Simulation summary

- Pb2HfSnO6 (I4mm), at 6 GPa: SCAN calculated minimum direct band gap 3.054 eV
- alpha-NaOH, P21/m symmetry prior to optimization: GW (G0W0@PBE) calculated minimum direct band gap 5.618 eV